Calculated properties

monoclinic zirconium(IV) oxide (P21/c), C at the O position neighboring Y at the Zr position (CO–YZr), charge +2, spin 1/2, on the O site with 3 Zr at a mean 2.09 Å, about C1 symmetry, nucleus: Zr with 6 O at 2.04 to 2.32 Å and 1 C at 2.54 Å, 2.54 Å from the atom with the most spin / DFT-HSE06 (remark: the isotropic part is numerically unsure by about 3 MHz; the isotropic part lacks core polarization) / ⁹¹Zr Fermi contact term A_iso: -42.2 MHz
HfZrO4 (Pc), Ta on Hf's site, polar orthorhombic phase, Hf and Zr in alternate (001) planes, charge -2, spin 1/2, about C1 symmetry, nucleus: Zr with 7 O at 2.04 to 2.25 Å, 3.4 Å from the atom with the most spin / DFT-HSE06 (remark: hardly checked against measurements for such a metal; this charge is never the stable one; the isotropic part is numerically unsure by about 3 MHz; the isotropic part lacks core polarization) / ⁹¹Zr Fermi contact term A_iso: -14.8 MHz
w-aluminium nitride, Zr at the Al position neighboring Zr at the Al position (ZrAl–ZrAl), charge +1, spin 1/2, about Cs symmetry, nucleus: Zr with 4 N at 2.04 to 2.09 Å, part of the defect and with the most spin, mean of 2 alike / DD-PBE0 on HSE06 geometries (remark: hardly checked against measurements for such a metal; much of the isotropic part may be the PAW potential's error; the isotropic part is numerically unsure by about 3 MHz; the orbital term is left out, and may be large; the isotropic part lacks core polarization) / ⁹¹Zr Fermi contact term A_iso: -5.02 MHz
zircon (ZrSiO4), P at the Si position neighboring a missing Si atom (PSi–VSi), charge 0, spin 1/2, about Cs symmetry, nucleus: Zr with 8 O at 2.11 to 2.27 Å, 4.83 Å from the atom with the most spin / r²SCAN on HSE06 geometries (remark: the isotropic part is numerically unsure by about 3 MHz; the isotropic part lacks core polarization; in a test radical the isotropic part was over 25% off the all-electron value) / ⁹¹Zr Fermi contact term A_iso: 0.37 MHz